First-principles data

- parallel bilayer of HfS2 on H-MoTe2 in AbA CaB stacking, stacking order: bottom → top, anions: uppercase, in-plane lattices: strained to match: optB86b-vdW (remark: not checked against measurements; rough, as the gap is nearly or fully closed) electrostatic potential jump from the vacuum below to the vacuum above -293.4 mV, interlayer shear mode frequency in the rigid-layer approximation 9.3 cm⁻¹, interlayer breathing mode of rigid layers 26.9 cm⁻¹
- bilayer of WSSe (S-W-Se from the bottom) on MoSSe (Se-Mo-S from the bottom) in AbA CbC stacking, stacking order: bottom → top, anions: uppercase, in-plane lattices: strained to match: optB86b-vdW (remark: not checked against measurements) electrostatic potential jump from the vacuum below to the vacuum above 18.1 mV, interlayer shear mode frequency in the rigid-layer approximation 15.3 cm⁻¹, interlayer breathing mode of rigid layers 27.8 cm⁻¹
- parallel bilayer of boron phosphide on WS2 in AbA Ab stacking, stacking order: bottom → top, anions: uppercase, in-plane lattices: strained to match: optB86b-vdW (remark: not checked against measurements) electrostatic potential jump from the vacuum below to the vacuum above 78.3 mV
- bilayer of H-MoSTe (S-Mo-Te from the bottom) on MoSe2 in AbA AcA stacking, stacking order: bottom → top, anions: uppercase, in-plane lattices: strained to match: rev-vdW-DF2 (remark: not checked against measurements) electrostatic potential jump from the vacuum below to the vacuum above 1384.6 mV
- antiparallel-stacked ZrSe2 bilayer in the AbC AcB configuration, under +2% biaxial strain, stacking listed bottom to top, anions in uppercase: rev-vdW-DF2 (remark: not checked against measurements) electrostatic potential jump from the vacuum below to the vacuum above 70.1 mV, interlayer shear mode frequency in the rigid-layer approximation 13.5 cm⁻¹, interlayer breathing mode of rigid layers 31.8 cm⁻¹, site-averaged interlayer electrostatic potential difference φ_upper − φ_lower 59.2 mV
- bilayer of GaSe-type In2SSe (Se-In-In-S from the bottom) on InSe in AbbA BccB stacking, stacking order: bottom → top, anions: uppercase, in-plane lattices: strained to match: optB86b-vdW (remark: not checked against measurements) electrostatic potential jump from the vacuum below to the vacuum above -245.1 mV, interlayer shear mode frequency in the rigid-layer approximation 13.2 cm⁻¹, interlayer breathing mode of rigid layers 23.9 cm⁻¹
- multilayer MoS2 with 5 layers in AbA–BcB–CaC–AbA–BcB registry, sites labeled bottom to top, uppercase for anions and lowercase for cations: HSE06-D3(BJ) on r2SCAN+rVV10 geometries (remark: not checked against measurements) electrostatic potential jump from the vacuum below to the vacuum above -204.6 mV, vertical 2D polarization (up is positive) -1.812 pC/m
- 2L WS2 (3R, AbA/BcB), under -4% biaxial strain, stacking listed bottom to top, anions in uppercase: HSE06-D3(BJ) on r2SCAN+rVV10 geometries (remark: not checked against measurements) electrostatic potential jump from the vacuum below to the vacuum above -36.1 mV
- AbA/CaC/AbA/BaB-stacked 4-layer WSe2, sites labeled bottom to top, uppercase for anions and lowercase for cations: HSE06-D3(BJ) on r2SCAN+rVV10 geometries (remark: not checked against measurements) electrostatic potential jump from the vacuum below to the vacuum above -0.6 mV, vertical 2D polarization (up is positive) -0.005 pC/m
- Janus WSSe (S-W-Se from bottom to top) on monolayer MoSe2 with AbA BaB stacking, stacking order: bottom → top, anions: uppercase, in-plane lattices: strained to match: rev-vdW-DF2 in Quantum ESPRESSO on VASP's geometries (remark: not checked against measurements; a Janus layer's step is sensitive to this code's pseudopotentials) electrostatic potential jump from the vacuum below to the vacuum above 595.5 mV
- antiparallel bilayer of PtS2 on GaS midway between AbbA BaC and AbbA CbA stacking, stacking order: bottom → top, anions: uppercase, in-plane lattices: strained to match: HSE06-D3(BJ) on r2SCAN+rVV10 geometries (remark: not checked against measurements) electrostatic potential jump from the vacuum below to the vacuum above -82.0 mV
- antiparallel bilayer of ZrS2 on H-MoTe2 midway between AbA BaC and AbA CbA stacking, stacking order: bottom → top, anions: uppercase, in-plane lattices: strained to match: optB86b-vdW (remark: not checked against measurements; rough, as the gap is nearly or fully closed) electrostatic potential jump from the vacuum below to the vacuum above -465.6 mV